DFT results

Compound; Space group; Theory; Superconducting temperature by isotropic Eliashberg theory [K]
O2Zr5; C2/c; isotropic Eliashberg theory in r2SCAN; 0.0